Computed values

[r²SCAN] YCo3Zn2 in P6/mmm, hexagonal, wavelength: 633, thickness: 10: b* = 4, C* (CIE L*C*h) = 4, integrated solar absorptance A_sol of an optically flat surface = 39 %, visible light transmittance of a film 10 nm thick = 26 %, width of the hyperbolic energy window = 0.00 eV, reflectance difference between polarizations at 633 nm = 6 points